DFT results

## half-Heusler NbCoGe
PBE0 results
formation energy: -0.41 eV/atom

## tetragonal sodium nickel vanadium sulfide (NaNi₂VS₄) (P-42m, tetragonal)
r2SCAN meta-GGA results
formation energy: -0.86 eV/atom

## monoclinic Cs₂Ca₂TeO₆ (C2/m, monoclinic)
HSE06 hybrid DFT results
calculated least direct gap: 4.67 eV

## monoclinic silver ruthenium fluoride (AgRuF₇) (C2/c, monoclinic)
r2SCAN meta-GGA results
formation energy: -1.75 eV/atom

## PbGeF4 (P4/nmm)
r2SCAN+rVV10 results
density: 6.84 g/cm³
energy above competing phases: 69 meV/atom
cohesive energy: 4.19 eV/atom

## trigonal RaMg₂Bi₂ intermetallic (P-3m1, trigonal)
r2SCAN+rVV10 results
net magnetic moment: 0.00 μB/atom

## rhombohedral (Br₂)(NH₃)₂ (R-3m, rhombohedral)
r2SCAN+D4 results
volume: 12.5 Å³/atom

## tetragonal Pm₂AsS (I4₁/amd, tetragonal)
r2SCAN+rVV10 results
remark: 4f levels left out
mean binding energy of F in the voids: 4.62 eV per atom
swelling on filling with F: 8.4 %
energy above rivals once filled with F: 165 meV per atom
mean binding energy of the F that fills it: 4.62 eV
size of the change of volume for each F atom added: 8.3 Å³

## hexagonal titanium indium boride (Ti₂InB) (P6₃/mmc, hexagonal)
r2SCAN meta-GGA results
net magnetic moment: 0.00 μB/atom

## Cs2PdBi2 (Cmcm)
r2SCAN+rVV10 results
density: 6.58 g/cm³
energy above competing phases: -38 meV/atom
cohesive energy: 2.73 eV/atom

## monoclinic Rb₃SbSe₂F₄ (C2, monoclinic)
r2SCAN+rVV10 results
density: 4.21 g/cm³
cohesive energy: 3.58 eV/atom

## rhombohedral palladium chromium chloride (PdCrCl₆) (R3, rhombohedral)
r2SCAN+U results
formation energy: -0.98 eV/atom

## tetragonal magnesium thorium tin bromide (MgThSnBr₈) (I-4, tetragonal)
HSE06 hybrid DFT results
calculated band gap: 3.96 eV

## monoclinic lithium nickel platinum oxide (Li₂NiPtO₄) (P2/m, monoclinic)
r2SCAN+U results
formation energy: -1.46 eV/atom

## monoclinic Na₂RuSbO₆ (C2/m, monoclinic)
r2SCAN meta-GGA results
formation energy: -1.54 eV/atom

## rhombohedral Li₇Si₂B₂ (R-3m, rhombohedral)
DFT (PBE) results
density: 1.49 g/cm³
energy above competing phases: 70 meV/atom
cohesive energy: 3.17 eV/atom
states at Fermi level: 0.10 per eV per atom